Computed values

AgBC4P4 (P-43m); MVS; harmonic average of the effective mass of holes over crystal directions 1.341 mₑ
(110) AlZnIr2 surface (Fm-3m), 12.7 Å film; DFT (LDA); work function φ 5.33 eV
Cs2AgIrCl6 (Fm-3m), (110) surface, 14.2 Å film; DFT-HSE06; calculated energy band gap 1.82 eV
ordered GaTe0.5S0.5, Cd_Ga (next to 1 Ga, 1 S and 2 Te) in a sheet, 1 in 16; DFT-HSE06 (remark: doubtful); work function φ 5.77 eV